DFT results

a (11-20)-oriented ordered Ga₀.₆Al₀.₄P surface [R3m] (3.9 Å film) was studied in r2SCAN+D3(BJ), where its valence band maximum below the vacuum level equals 6.02 eV.
Within GGA-PBE, a (110)-oriented surface of calcium cadmium oxide (Ca₃CdO₄) [P4/mmm] (11.9 Å film) is found to have a valence band maximum below the vacuum level of 3.77 eV.